Calculated properties

Task: estimate the RPBE//rev-vdW-DF2 result for the reaction Al(acac)(CH3)* → Al(CH3)* + acac* on Rh(100) (acac: acetylacetonate).
Answer: activation barrier from the adsorbed reactant 0.99 eV

Q: What does HSEsol give for Ca_{Ga}-Mg_{Ga} in beta-gallium oxide (most stable geometry for each charge state) (remark: the pair may not be bound; the supercell may bias an open shell's anisotropy; not checked against measurements)?
A: The slope of the formation energy with tensile biaxial strain in the (001) plane (charge -1, Fermi level at the valence band top) is -293 meV/% and the slope of the formation energy with tensile strain under uniaxial stress along [100] (charge -1, Fermi level at the valence band top) is -66 meV/%.

Task: estimate the HSE result for V_O + S near the interface of a-HfO2 on a-In3GaZn2O8 (0.5 Å deep in a-In3GaZn2O8, measured from interface 1) (remark: one site in one model; a lower structure may be missing; includes a wider rearrangement of the stack; not checked against measurements).
Answer: passivation reaction energy (negative if exothermic) exchanging atoms with orthorhombic S8 (Fermi level at mid-gap of amorphous In3GaZn2O8) -1.95 eV and passivation reaction energy (negative if exothermic) from H2S, releasing H2 (Fermi level at mid-gap of amorphous In3GaZn2O8) -1.52 eV

Q: What does LC-ωPBE-D3(BJ)/SMD//B3LYP-D4 give for the ring opening of SiF2O(SiH2O) (a cluster model for strained SiO2) by H3PO4 in water at the Si–O bond of SiF2-O (associative pathway, 3 additional explicit waters, etchant concentration 1 mol/L) (remark: this method missed its lab check)?
A: The Gibbs energy of the reactant complex relative to the separated reactants (25 °C) is 23.8 kJ/mol, the Gibbs energy of the first intermediate relative to the separated reactants (adduct, 25 °C) is -12.4 kJ/mol, the Gibbs energy of the second transition state relative to the separated reactants (2 H transfers, 25 °C) is -12.0 kJ/mol, the Gibbs energy of the second intermediate relative to the separated reactants (adduct, 25 °C) is -31.0 kJ/mol, the Gibbs energy of the third transition state relative to the separated reactants (Si-O forms and H transfer, 25 °C) is 14.8 kJ/mol and the Gibbs energy of the third intermediate relative to the separated reactants (adduct, 25 °C) is -23.6 kJ/mol.

Q: What does r2SCAN+rVV10 give for ZB ZnO containing 8.33% sodium and 8.33% gallium (cation basis) (relaxed lattice parameters and positions (zero stress), one Zn40Na4Ga4O48 SQS, no configurational averaging)?
A: The mean Bader charge of Zn is 1.28 e, the mean Bader charge of Ga is 1.90 e, the mean Bader charge of Na is 0.85 e and the mean Bader charge of O is -1.29 e.

Task: estimate the HSE06+D3(BJ) result for the V_S + 2F defect close to the a-HfO2/1L-MoS2 interface (at a depth of 1.5 Å in single-layer MoS2 from interface 1) (remark: one site in one model).
Answer: net spin moment (charge state +1) 1 μB and largest Hirshfeld spin of one atom, on O (charge state +1) 0.64 μB

Q: What does HISS give for an O vacancy with added H near the interface of HfO2/SiO2 on Si(001) (model 2) (0.0 Å into the Si from interface 1, the upper (001) face of Si against SiO2) (remark: one site in one model; a metastable level in HSE06; the same calculation in HSE06 missed its lab check)?
A: The transition level above valence band of Si (+1/0) is 1.05 eV and the transition level above valence band of Si (0/-1) is 1.20 eV.

Task: estimate the rev-vdW-DF2 result for the band of the Hf-O stretch of O bonded to Hf and Mo (mixed with the Mo-O stretch of O bonded to three Hf and Mo; the higher in wavenumber of 2 such; one mode per cell) at the reacting site after the step O-MoO2Cl* + H2O → O-MoO2(OH)* + HCl (earlier: MoO2Cl2 binds at O-H and loses Cl as HCl) on hydroxylated monoclinic HfO2(-111), with 2.3 terminal OH and 2.3 bridging OH per nm² (1.3 nm² cell) (remark: such values missed their lab check in r2SCAN+rVV10; the product may have lower forms).
Answer: harmonic wavenumber 483 cm-1

Task: estimate the r²SCAN result for a Zn atom (bonded to 4 O; 3.27 Å from the defect) at an O vacancy (charge 0; the missing O was bonded to 4 Zn; nearest metals Zn at 1.7 Å, Zn at 1.8 Å, Zn at 1.9 Å, Zn at 2.1 Å and Zn at 3.2 Å) in amorphous In-Zn oxide (In:Zn = 1:5) (remark: not checked against measurements; a learned potential made the glass; it may ionize in a larger cell; with the core hole its sign may differ).
Answer: initial-state Zn 1s binding-energy shift (relative to its element's mean in the defect-free film) 0.28 eV and initial-state Zn 1s binding-energy shift (relative to the same atom without the defect) 0.05 eV

Q: What does LAK ΔSCF on r2SCAN geometries give for an In atom (with a share of the trapped electrons; neighbours O at 2.21, 2.23, 2.29 and 2.42 Å; nearest metal In at 3.22 Å; 1.77 Å from the defect) at an O vacancy (charge 0; the missing O was bonded to 4 In; nearest metals In at 1.8 Å, In at 2.1 Å, In at 2.4 Å, In at 2.6 Å and In at 3.8 Å) in In-Ga-Zn oxide (amorphous, 3:1:1 metal atomic ratio) (remark: not checked against measurements; a learned potential made the glass)?
A: The core-level In 3d binding-energy shift (relative to its element's mean in the defect-free film) is -0.10 eV.

Q: What does DD-r2SCAN give for C on O's site in wurtzite ZnO [P63mc] (net spin 2 μB at charge 0 and 1 μB at charge -1)?
A: The mass-weighted displacement ΔQ between the charge states (0/-1) is 2.85 amu^½ Å and the largest displacement of an atom between the charge states (0/-1) is 0.14 Å.

Q: What does optB86b-vdW on r2SCAN geometries give for an Ir_{Hf} center in hexagonal hafnium [No. 194] (remark: not checked against measurements)?
A: The solution energy (against bulk Ir) is -0.72 eV.

Task: estimate the DD-PBE0 on HSE06 geometries result for N_{O}-Sc_{Hf} in ordered Hf0.5Zr0.5O2 [No. 7] (polar orthorhombic phase, Hf and Zr in alternate (001) planes, charge +3, spin 1/2, on the O site with 2 Hf and 1 Zr at a mean 2.11 Å, about C1 symmetry, nucleus: O with 1 N at 1.35 Å, 1 Sc at 2.25 Å and 2 Zr at 2.31 to 2.45 Å, 1.35 Å from the atom with the most spin).
Answer: isotropic ¹⁷O hyperfine coupling a -16.5 MHz, axial ¹⁷O hyperfine coupling b (A∥ = a + 2b) -26.8 MHz, quadrupole coupling eQVzz/h of ¹⁷O -12.4 MHz and net spin on the atom (in its Voronoi cell) 0.144 electrons

Q: What does r2SCAN+rVV10//rev-vdW-DF2 give for Al(CH3)2 adsorbed on the (111) face of Al3Sc terminated by both aluminum and scandium and already bearing 10.3 scandium adatoms per square nanometer (simulation cell of 1.16 nm² in the surface plane) (remark: the same calculation in rev-vdW-DF2 missed its lab check on clean surfaces)?
A: The formation energy (against Al(s), CH4(g) and H2(g)) is -0.39 eV and the change in adsorption energy from the clean surface (positive if weaker) is -0.72 eV.

Task: estimate the r2SCAN on HSE06 geometries result for B_{Al}-Y_{Al} in wurtzite aluminum nitride (charge -1, spin 1/2, about Cs symmetry, nucleus: Al with 4 N at 1.89 to 1.92 Å, 3.13 Å from the atom with the most spin, mean of 2 alike) (remark: the isotropic part lacks core polarization).
Answer: isotropic ²⁷Al hyperfine coupling a 38.4 MHz and axial ²⁷Al hyperfine coupling b (A∥ = a + 2b) 2.02 MHz

Q: What does r2SCAN+rVV10//rev-vdW-DF2 give for H2 dissociation (H2* → 2 H*) on Mo(110) with 3.6 preadsorbed PF3 per nm² (simulation cell of 1.12 nm² in the surface plane) (remark: the same calculation in rev-vdW-DF2 missed its lab check on clean surfaces' barriers; the top lies below the separated reactants or products)?
A: The reverse activation barrier from the separately adsorbed products is 1.10 eV.

Q: What does RPBE//rev-vdW-DF2 give for dissociation of adsorbed Ru(acac)2(CO)2 into Ru(acac)(CO)2* and acac* on ruthenium(0001) bearing an Si precoverage of 12.6 nm⁻² (1.59 nm² cell, acac: acetylacetonate) (remark: the surface itself rearranges; an adsorbed state may be short-lived; the layer has a lower arrangement that the search missed; the search may have missed a lower arrangement of the layer; the path may rise further; only an estimate, as no saddle converged; the reactant is unbound in this method, so this means little)?
A: The activation barrier from the adsorbed reactant is 1.76 eV.

Q: What does r2SCAN+rVV10 give for the reaction Ga(C2H5)3(g) → Ga(C2H5)2* + C2H5* (dissociative adsorption; Ga(C2H5)2 goes to the Si rest atom and C2H5 to the Si adatom) at an adatom and the nearest rest atom (bare Si and bare Si) on clean Si(111)-2×2 adatom surface (1.54 nm² slab cell) (remark: this method missed its lab check on barriers)?
A: The activation barrier (from the adsorbed state) is 0.20 eV, the transition-state energy (relative to the separated reactants) is -1.17 eV and the reverse barrier is 1.62 eV.

Task: estimate the HSE06 on r2SCAN geometries result for Mg-doped 4H-SiC (P6₃mc, 3.0×10²¹ cm⁻³, 6.25% of Si sites substituted) (charge-neutral periodic doping, quasicubic site bonded to 4 carbon atoms, cell fixed to the undoped r2SCAN lattice, dopant site symmetry 3m, no spin-orbit interaction) (remark: not checked against measurements; another form is close in energy, and other methods may prefer it; the valence band edge is ill-defined).
Answer: theoretical mean energy of the lowest minority-spin impurity band in the gap (above the valence band edge) 1.12 eV, theoretical bottom of the lowest minority-spin impurity band in the gap (above the valence band edge) 0.68 eV, theoretical top of the lowest minority-spin impurity band in the gap (above the valence band edge) 2.18 eV, filling of the lowest minority-spin impurity band in the gap 0.0 %, share on Mg of the lowest minority-spin impurity band in the gap 10 % and share on Mg's neighbors of the lowest minority-spin impurity band in the gap 62 %

Q: What does PBEsol on HSE06 geometries give for Ga_{Zr}-Hf_{Zr} in baddeleyite (zirconia) (charge 0, spin 1/2, about C1 symmetry, nucleus: Zr with 7 O at 2.03 to 2.28 Å, 2.28 Å from the atom with the most spin) (remark: a lower, rearranged state exists)?
A: The net spin on the atom (in its Voronoi cell) is -0.011 electrons.

Task: estimate the r2SCAN on HSE06 geometries result for Os on Ge's site in rutile GeO2 [P42/mnm] (charge 0, spin 1, about D2h symmetry, nucleus: O with 3 Ge at 1.88 to 1.91 Å, 3.93 Å from the atom with the most spin, mean of 8 alike) (remark: in a test radical the isotropic part was over 25% off the all-electron value).
Answer: isotropic ¹⁷O hyperfine coupling a -1.53 MHz and axial ¹⁷O hyperfine coupling b (A∥ = a + 2b) -0.40 MHz

Task: estimate the RPBE on r2SCAN+rVV10 geometries result for the Pt(111)/Pca2_1-Hf0.5Zr0.5O2(111)/Pt(111) junction in short circuit (6 cation planes thick, ordered alloy, fcc Pt strained to fit the film, abrupt single-domain model, polarization counted from cubic fluorite, with 1/2 O added and 1/2 H added for each outermost cation at its top interface, at the bottom electrode) (remark: the same calculation in r2SCAN+rVV10 missed its lab check; an electrode reconstructed; includes any change in the interface's bonding).
Answer: change in the electron barrier on polarization switching (pointing away from the electrode minus toward it) 0.12 eV

Task: estimate the PBEsol on HSE06 geometries result for C_{Si}-Mg_{Si} in beta-silicon nitride (charge -1, spin 1/2, about C1 symmetry, nucleus: Si with 4 N at 1.68 to 1.75 Å, 3.24 Å from the atom with the most spin) (remark: the isotropic part lacks core polarization).
Answer: isotropic ²⁹Si hyperfine coupling a 10.4 MHz and axial ²⁹Si hyperfine coupling b (A∥ = a + 2b) -0.81 MHz

Q: What does DD-PBE0 on r2SCAN geometries give for an Ru atom dissolved interstitially in amorphous MgAl2O4 (most stable site in each amorphous cell, cell-averaged) (remark: not checked against measurements; a learned potential made the glass)?
A: The transition level above valence band (+4/+3) is 1.73 eV, the transition level above valence band (+3/+2) is 3.03 eV, the transition level above valence band (+2/+1) is 3.84 eV, the transition level above valence band (+1/0) is 4.55 eV and the transition level above valence band (0/-1) is 5.83 eV.

Q: What does r²SCAN give for an O atom (neighbours Zn at 1.97 Å (which has 4 O), Zn at 1.97 Å (4 O), Zn at 2.03 Å (5 O), In at 2.26 Å (6 O); 3.99 Å from the defect) at an O vacancy holding one H (charge -1; as H on metal; the missing O was bonded to 4 In; nearest metals In at 1.5 Å, In at 2.1 Å, In at 2.2 Å, In at 2.5 Å and Zn at 3.7 Å) in In-Ga-Zn oxide (amorphous, 5:1:6 metal atomic ratio) (remark: such values missed their lab check; a learned potential made the glass; it may ionize in a larger cell; metals trap two of the electrons, and in HSE06 such forms are almost never as stable as charge +1; the sign means little, as η is near 1)?
A: The quadrupole coupling C_Q of ¹⁷O is -1.83 MHz and the field-gradient asymmetry η is 0.98.

Q: What does r2SCAN on r2SCAN+rVV10 geometries give for the reaction Ta-N + CH3OH → Ta-OCH3 + H-N of one molecule with one Ta-N bond in amorphous Ta3N5 (at the bond with the lowest transition state found) (remark: barely checked against measurements; a learned potential made the glass; probably about 0.2 eV too low, to judge by coupled cluster on molecules; the search is unsure in glasses with a metal; the molecule may have easier ways to react; the attacked bond doesn't fully break; includes the molecule's move from another atom, where it may react more easily)?
A: The activation barrier (from the molecule's lowest state beside the bond) is 0.52 eV.

Q: What does r²SCAN give for the Sb vacancy at the Sb core of the 30° Shockley partial in AlSb [F-43m] (Burgers vector 1/6⟨112⟩, line along ⟨110⟩, glide plane (111), core structure: glide set, with its core atoms paired along the line, one defect per 17.5 Å of line) (remark: this method missed its lab check in Si)?
A: The binding energy to the dislocation (positive if they attract, charge 0) is 1.41 eV.

Task: estimate the r2SCAN+rVV10 result for a single Sn adatom on Nb(110) (remark: this method missed its lab check on barriers).
Answer: hopping diffusion barrier in the easiest direction 0.261 eV

Task: estimate the rev-vdW-DF2 result for the reaction SiF3CH3* → CH3* + SiF3* on Mo/Si-terminated tetragonal MoSi2(110) (remark: DFT didn't follow the whole path).
Answer: C-Si distance in the transition state (breaking bond) 1.91 Å, magnitude of the transition state's imaginary frequency (rigid slab) 77 cm-1, net Bader charge on the adsorbate in the transition state -0.39 e and zero-point correction to the forward barrier -0.04 eV

Q: What does r²SCAN give for Hf0.25Zr0.75O2:Sr (Pca2₁, 6.25% cation-site substitution, 3.12% of O sites vacant for charge balance) (fully relaxed, one Zr23Hf7Sr2O62 SQS, lowest unconstrained polarization switching pathway found for 32 f.u.) (remark: not checked against measurements)?
A: The switching barrier is 28.0 meV per formula unit.

Task: estimate the HSE result for B_{Si}-v_{O} in tetragonal hafnium silicate [No. 141] (charge 0, spin 1/2, about Cs symmetry, nucleus: Si with 4 O at 1.62 to 1.64 Å, 2.95 Å from the atom with the most spin) (remark: the isotropic part lacks core polarization).
Answer: principal ²⁹Si hyperfine value (smallest in size) -33.2 MHz, principal ²⁹Si hyperfine value (middle in size) -33.6 MHz and principal ²⁹Si hyperfine value (largest in size) -35.9 MHz

Task: estimate the r2SCAN+rVV10 result for Au_2 on single-layer MoTe2 (unreacted adsorbed state) (remark: this method missed its lab check).
Answer: energy of the heaped or upright form less the flat-lying form -0.09 eV